Cmc21 Si2N2O(010) on Fd-3m Si(111) / r²SCAN+rVV10 / work of separation W_sep 2.34 J/m^2 / minimum distance across the interface d_min 1.77 Å / dipole potential step across the interface 0.202 eV